Computed values

We ran r2SCAN meta-GGA on the C1 Ta2 (10-11) surface (P-31m, #162) (10.1 Å slab) and found that its density of states within about 0.2 eV of the Fermi level is 0.433 states/eV per atom. We ran HLE17 on a (010) thin film of Ca1 Cu2 Mg2 (~9 Å thick, indexed on the ordered crystal's axes, outermost Mg replaced by Hg) and found that its density of states within about 0.2 eV of the Fermi level is 0.603 states/eV per atom.